DFT results

zinc-blende ZnSe in F4̄3m, No. 216, Si(Zn), charge +2, defect conc. 1E20 cm-3, w/o free-carrier scattering by HSE06 (partly with r²SCAN force constants) + T-matrix and Boltzmann transport (remark: the same calculation in r2SCAN missed its lab check on dopants that give free carriers; the defect's scattering is probably a little low) => lattice thermal conductivity at 200 K 18.4 W/(m K), lattice thermal conductivity at 400 K 9.72 W/(m K), lattice thermal conductivity at 600 K 6.42 W/(m K)
LaF₃(0001) facet, ligand transfer F* + ZrCl4 → Cl* + ZrFCl3, which hands Cl to a top La atom (originally bonded to 9 F), 1.33 nm² surface cell by r²SCAN+rVV10 => zero-point correction to the activation barrier (from the adsorbed state) -0.01 eV, zero-point correction to the transition-state energy (relative to the separated reactants) 0.03 eV, zero-point correction to the adsorption energy before reaction 0.04 eV, zero-point correction to the reaction energy (from the separated reactants to the separated products) 0.00 eV
splitting of Mo(CH₃)F₅* into co-products MoF₅* and CH₃* on the (111) face of molybdenum by harmonic transition-state theory on r²SCAN+rVV10//rev-vdW-DF2 (remark: the same calculation in rev-vdW-DF2 missed its lab check on barriers; a lower path, on which other bonds change too, may exist; only an estimate, as no saddle converged) => log10 of the forward rate constant in s⁻¹ (200 °C) -1.4, log10 of the forward rate constant in s⁻¹ (300 °C) 1.0, log10 of the forward rate constant in s⁻¹ (400 °C) 2.7, log10 of the backward rate constant in s⁻¹ (300 °C, per site at unit coverages) -8.3
amorphous In-Zn-O with In:Zn = 2:1, In atom (bonded to 5 O; 3.64 Å from the defect) at an O vacancy with one H 4.4 Å away (charge -1; as H on metal; the missing O was bonded to 2 In and 2 Zn; the metals nearest to the vacant site are In at 1.8 Å, In at 2.0 Å, Zn at 2.2 Å, Zn at 3.2 Å and In at 3.5 Å) by LAK on r²SCAN geometries (remark: such values missed their lab check, which had only other elements; a learned potential made the glass; the structure isn't a minimum in HSE06; it may ionize in a larger cell; metals trap two of the electrons, and in HSE06 such forms are almost never as stable as charge +1) => quadrupole coupling C_Q of ¹¹⁵In -246 MHz
HfN in Fm-3m, dissolved Ir, rich limits set by the pure elements or spontaneous vacancies, ignoring other compounds by optB86b-vdW on r²SCAN geometries (remark: not checked against measurements) => equilibrium activation energy of diffusion as an interstitial, from its most stable site (Hf-rich) 7.19 eV, equilibrium activation energy of diffusion as an interstitial, from its most stable site (N-rich) 7.33 eV
SiH₂Cl₂* scission to SiHCl₂* + H* on Si-terminated CoSi₂ (111) precovered by 3.4 C5H4Et (EtCp) nm⁻², surface cell area 1.49 nm² by RPBE//rev-vdW-DF2 (remark: the layer has a lower arrangement that the search missed; the barrier may be too high, as the path starts above the reactants' lowest state; DFT didn't follow the whole path) => energy of the transition state relative to the gas-phase reactant 1.07 eV
reaction Rh(Me-amd)(CO)2* + H* → Rh(CO)2* + HMe-amd* on Rh(111) precovered with 10.2 H per nm², 1.57 nm² cell, HMe-amd: N,N'-dimethylacetamidine, Me-amd: N,N'-dimethylacetamidinate by harmonic transition-state theory on rev-vdW-DF2 (remark: this method missed its lab check on clean surfaces' barriers; a ligand is bound by another atom than usual; the barrier may be far too high, as the path may not begin at the reactant's lowest pose; DFT didn't follow the whole path; may be too fast, as any rise to the separated fragments isn't counted) => log10 of the forward rate constant in s⁻¹ (200 °C, per site at unit coverages) 2.5, log10 of the forward rate constant in s⁻¹ (300 °C, per site at unit coverages) 4.5, log10 of the forward rate constant in s⁻¹ (400 °C, per site at unit coverages) 5.9
interstitial O near the Al₂O₃/As-terminated In₀.₅Ga₀.₅As(001) interface, 0.0 Å into the amorphous Al2O3 from interface 1, the upper As-terminated (001) face of In0.5Ga0.5As against Al2O3, bonded to 2 Al + 1 Ga at charge 0, bonded to 2 Al at charge -2, Fermi level at the VBM of In0.5Ga0.5As, against O2 molecules by HISS (remark: one site in one model; the defect moves or rebonds away from this site; not checked against measurements) => formation energy (charge 0) -4.18 eV, formation energy (charge -2) -1.98 eV